Formula  Case  Functional  Minimum stockholder (Hirshfeld) spin population at an individual Cl atom  Maximum Hirshfeld spin population on a single Cl atom
gaseous CHCl3⁻  doublet, in loosely held pieces, anion of: trichloromethane  ωB97X-D3(BJ)  0.00  0.15
gaseous NFCl2⁻  doublet, in loosely held pieces, anion of: dichlorofluoroamine  ωB97X-D3(BJ)  0.10  0.12